Computed values

| Formula | Space group | Case | Method | Remark | Result |
|---|---|---|---|---|---|
| InAl3P4 | P-43m | C on In's site, an ordered alloy | r²SCAN with HSE06 band edges | a charge may not be stable; this method missed its lab check on levels | zero-phonon transition energy for hole capture by the q = 0 defect 1.59 eV; lattice reorganization energy λ (h⁺ capture, initial q = 0) 0.69 eV; average vibrational quantum for hole capture by a center of charge 0 22 meV; lower bound on the HR factor for hole capture at charge 0 31.1; crossing-point barrier for nonradiative multiphonon hole capture by the center in charge state 0 0.29 eV; spectral width of the emission at room temperature (h⁺ capture, initial q = 0) 0.46 eV |
| adsorbate-free Pd (111) facet | - | surface Pd atom (bonded to H and 9 Pd; level with the adsorbate-free surface's top heavy atom; one of 2 alike) beside reacted HCl (split into Cl (on Pd) and H (on Pd)), areal coverage of 0.95 per square nanometer | r²SCAN ΔSCF on r²SCAN+rVV10 geometries | other products may be lower | Pd 3d5/2 core-level binding energy (CLBE, Fermi-level reference, aligned to one measured peak) 335.06 eV; Pd 3d5/2 BE shift from the substrate signal -0.03 eV; Pd 3d5/2 core-level shift excluding final-state screening, relative to the same line of the substrate -0.33 eV; relaxation contribution to the Pd 3d5/2 chemical shift with respect to the substrate peak 0.30 eV |
| adsorbate-free Ni (111) facet | - | O atom (in C6H5CoO; bonded to C, and to Ni of the surface) of the adsorbed product of the step CoCp(CO)2 → Co(C5H5)(CO)* + CO*, areal coverage of 1.20 per square nanometer | r²SCAN on r²SCAN+rVV10 geometries | the product may have lower forms | ground-state q_Bader(O) -1.14 e; q_Bader(O) with the core hole (hole charge included) -0.76 e; Bader electron gain ΔN of the adsorbate in response to core ionization (overestimates the transferred charge) 0.86 |
| 2H-aluminum nitride | - | Y_Al–Ga_Al pair, charge 0, atom: Ga with 4 N at 1.93 to 1.95 Å, part of the defect | r²SCAN | - | Ga Bader charge q (ground state) 1.59 e |
| homogeneous gas-phase protolytic reaction between Ta(CH3O)I4 and CH3OH producing Ta(CH3O)2I3 and HI | - | - | PBE0-D3(BJ)//ωB97X-D3(BJ) | the same calculation in ωB97M-V missed its lab check on activation energies | enthalpy of activation at 298 K (singlet pathway, from separated reactants) -10.4 kJ mol⁻¹ |
| uncovered, distorted (100) face of TaN in its cubic phase | - | surface N atom (bonded to 2 Ta, and to P of the adsorbate; 0.9 Å above the adsorbate-free surface's top heavy atom) beside reacted PCl3 (split into P (on N and Ta) and 3 × Cl (on Ta)), areal coverage of 0.65 per square nanometer | r²SCAN on r²SCAN+rVV10 geometries | the thin slab distorts; the surface is metastable, as it has a lower form; other products may be lower | ground-state q_Bader(N) -1.63 e; q_Bader(N) with the core hole (hole charge included) -1.39 e |
| dissociation of adsorbed HF into adsorbed F and H on the Si-terminated (112) surface of tetragonal WSi2 precovered with 16.9 F per nm² | - | A = 1.24 nm² | harmonic transition-state theory on RPBE//rev-vdW-DF2 | the layer has a lower arrangement that the search missed; the surface itself rearranges; may include a further rebuilding of the surface | log10 of the reactive sticking probability at 300 °C, assuming no blocking by the layer -14.9 |
| rhodium metal | Fm-3m | adsorbed atomic C on the (111) surface, non-reconstructed (332) vicinal, 12.3 Å terraces separated by close-packed type-B steps with triangular microfacets, C occupying fcc step sites 8.0 Å apart along the step, each binding 2 Rh on the step edge and 1 in the terrace | GGA-PBEsol | not checked against measurements; on a coarse k-mesh; may be a saddle | relative energy (lowest-energy step site set to zero) 0.59 eV |
| layered hexagonal polymorph of Al0.75Sc0.25N (kept unbuckled) containing 2.08% beryllium in its cation sublattice and 2.08% oxygen in its anion sublattice | - | stress-free, Al35Sc12BeN47O SQS supercell, one configuration | LDA | not checked against measurements | a lattice parameter 3.368 Å; lattice parameter c 4.203 Å |
| reaction Ni(iPr-amd)2* → Ni(CH3CH(CH3)NC(CH3)NC(CH3)CH3)(iPr-amd)* + H* on Al/Ni-terminated NiAl(110) precovered with 8.5 H per nm² | - | 1.64 nm² cell, iPr-amd: N,N'-diisopropylacetamidinate | harmonic transition-state theory on rev-vdW-DF2 | this method missed its lab check on clean surfaces' barriers; the barrier may be far too high, as the path may not begin at the reactant's lowest pose; the surface itself rearranges; may be too fast, as any rise to the separated fragments isn't counted | log10 of the rate constant of the forward reaction in s⁻¹ at 200 °C 7.0; log10 of the rate constant of the forward reaction in s⁻¹ at 300 °C 8.2; log10 of the rate constant of the forward reaction in s⁻¹ at 400 °C 9.0 |
| single interstitial Ni atom in a-MgSiO3 | - | charge q = +3, EF − E_VBM = Eg/2, mean of the per-cell minimum-energy sites | r²SCAN | not checked against measurements; a learned potential made the glass; charge or spin leaves the guest in some cells; the glass settled further in some cells | solution energy with respect to elemental bulk Ni 4.93 eV; incorporation energy relative to an isolated Ni atom 0.34 eV |
| α-cristobalite SiO2(101) with 4.9 single silanols per nm² | - | band of the O-H stretch of OH bonded to Hf (the 2nd highest in wavenumber of 3 such; one mode per cell) at the reacting site before the step Hf-O-H* + GaMe3 → Hf-O-GaMe2* + CH4 (earlier: HfCl4 binds at O-H and loses Cl as HCl, then H2O replaces the grafted group's Cl with OH, releasing HCl (three times)), 1.6 nm² cell | GGA-PBEsol | not checked against measurements; rough, from few k-points | in-plane infrared intensity Ix + Iy per cell 140 km/mol |
| Si-doped MgZnO2 (Pmc2₁) with 3.12% of the Mg sites replaced by Si (6.6×10²⁰ cm⁻³) | - | periodically doped ordered alloy, neutral impurities, r2SCAN cell parameters from before doping, excluding SOC | LAK on r²SCAN geometries | not checked against measurements | valence band edge shift due to doping (lowest split component) -0.045 eV; spectral weight in the lowest-energy level arising from valence band edge splitting 27 %; doping-induced shift of the second-lowest VBM-derived level 0.042 eV; spectral weight (SW) of the second lowest of the levels split from the top of the valence band 56 % |
| zinc-blende gallium phosphide | F-43m | Cd_Ga–Cd_Ga pair, energetically preferred configuration in each charge state | DD-r²SCAN | not checked against measurements | V_rel (q = -1, EF = VBM) 17.7 Å3; relaxation volume at charge -1, Fermi level at the bottom of the conduction band 20.6 Å3; lower bound over defect orientations of the formation energy change per unit tensile biaxial strain in the (001) plane, charge -1, Fermi level at VBM -139 meV/%; upper bound over defect orientations of the formation energy change per unit tensile biaxial strain in the (001) plane, charge -1, Fermi level at VBM -67 meV/%; strain derivative of the defect formation energy for uniaxial stress along [110] (tensile strain positive), charge state -1, EF at the VBM, minimum over defect orientations -78 meV/%; max ∂E_form/∂ε for [110] uniaxial stress, tension positive, maximum taken over orientations, charge state q = -1, εF = VBM 12 meV/% |
| a-InZnO (In:Zn = 1:1) | - | O atom (bonded to 4 In; 2.76 Å from the defect) at an O vacancy holding two H (charge +2; as one H on metal and a hydroxyl; the missing O was bonded to 3 In and 1 Zn; nearest metals Zn at 1.8 Å, In at 2.2 Å, In at 2.3 Å, In at 2.8 Å and In at 3.0 Å) | r²SCAN | such values missed their lab check; a learned potential made the glass | NQCC C_Q for ¹⁷O -2.14 MHz; asymmetry ηQ of the quadrupole coupling tensor 0.74 |
| bare Pt(111) | - | ordered monolayer of the phosphonic acid C12H11O3P (R-PO(OH)2 → RPO3H* + ½ H2, R = biphenyl-4-yl) | rev-vdW-DF2 | not checked against measurements; a small difference, which magnifies errors | ΔE per added molecule (3.75 → 4.28 molecules/nm², ΔE < 0 favorable) -1.4 eV |
| Ar segregant at the Al-terminated Mo(110)/α-Al2O3(0001) coincidence interface | - | substituting on the most open Mo site, one solute atom per 0.77 nm², matched at 11:4 surface cells, rotated by 7.1°, Al2O3 strained by 2.4% and -3.9% | r²SCAN | not checked against measurements; an idealized interface, with no sites tried inside the Al2O3; the cell's two interfaces act on each other across the thin layer; a lower, rearranged form isn't counted; the solute relaxes over 1 Å off that site | solute binding energy relative to a substitutional site in bulk Mo, negative if bound -3.50 eV |
| anatase titanium dioxide | I41/amd | vanadium-for-Ti substitution, charge +2, spin 1/2, about C1 symmetry, nucleus: Ti with 6 O at 1.84 to 2.07 Å, 2.07 Å from the atom with the most spin | r²SCAN on HSE06 geometries | not checked against measurements; a lower, rearranged state exists | e²qQ/h of ⁴⁷Ti 20.4 MHz |
| In transport along the (11-21)/[1-100] symmetric tilt grain boundary in hexagonal close-packed Ru | - | - | GGA-PBEsol | the same calculation in r2SCAN missed its lab check | E_seg relative to the most stable bulk Ru site (negative = bound) -0.56 eV |
| reaction Ti(N(CH3)2)2Cl2* → Ti(CH3NCH2)(N(CH3)2)Cl2* + H* on Al-terminated Al3Ti(110) precovered with 8.6 Cl per nm² | - | A = 1.4 nm² | RPBE//rev-vdW-DF2 | the surface itself rearranges; may include a further rebuilding of the surface; the layer is metastable; it binds differently on the clean surface | ETS(covered) − ETS(clean), both relative to the gas phase 0.40 eV |
| bond-breaking step that turns adsorbed SiH3F into adsorbed SiH3 plus fluorine adatom on Co/Si-terminated CoSi2(110) | - | - | r²SCAN+rVV10//rev-vdW-DF2 | the same calculation in rev-vdW-DF2 missed its lab check; it probably has a faster way to split; only an estimate, as no saddle converged; a reactant or product has no intact minimum | transition-state energy relative to the gas-phase reactant -0.28 eV |
| amorphous phase of In-Ga-Zn-O with 1:3:6 cation stoichiometry | - | O atom (bonded to 2 Ga and 2 Zn; 3.50 Å from the defect) at an O vacancy with one H 2.9 Å away (charge -1; as H on metal; the missing O was bonded to 1 Ga and 3 Zn; the metals nearest to the vacant site are Zn at 1.7 Å, Ga at 1.7 Å, Zn at 1.7 Å, Zn at 2.6 Å and Zn at 2.9 Å) | HSE06 on r²SCAN geometries | such values missed their lab check; a learned potential made the glass; metals trap two of the electrons, and in HSE06 such forms are almost never as stable as charge +1 | NQCC C_Q for ¹⁷O 1.94 MHz |
| the reaction chd* → cyclo[CH2CHCHCHCHCH]* + H* on Mo(110) precovered with 1.7 PhEt per nm² | - | 1.75 nm² cell, PhEt: ethylbenzene, chd: 1,3-cyclohexadiene | optB88-vdW//rev-vdW-DF2 | the same calculation in rev-vdW-DF2 missed its lab check on clean surfaces' barriers; the layer rearranges into a higher form than its reference, and a lower one may exist; the search may have missed a lower arrangement of the layer; any barrier to entering the layer is left out | transition-state energy relative to the gas-phase reactant -1.80 eV |
| bilayer of a-Al2O3 on top of a-InGa3Zn2O8 | - | Al atom (bonded to 4 O at 1.71 to 1.86 Å; 1.9 Å from the defect's centre; 0.4 Å into the amorphous InGa3Zn2O8 from the interface) at N on O's site with added H (charge +6; 1.6 Å into the amorphous InGa3Zn2O8 from the interface) in a stack | PBEsol ΔSCF on HSE06 geometries | atoms' shifts narrowly missed their lab check; one small model of the interface; includes a wider rearrangement of the stack; an unsure alignment; a final state kept from drawing electrons into an empty level; the frozen core made Al's shifts 12% off in test molecules; includes this model's interface dipole | Al 2p XPS peak shift toward higher binding energy from the average position inside the amorphous Al2O3 before the defect is introduced 1.20 eV; aluminum 2p chemical shift excluding final-state screening, referred to the average photoemission line inside the amorphous Al2O3 film without the defect 1.29 eV; Al 2p binding energy shift arising from final-state effects, relative to the average line inside the amorphous Al2O3 in the absence of the defect -0.09 eV |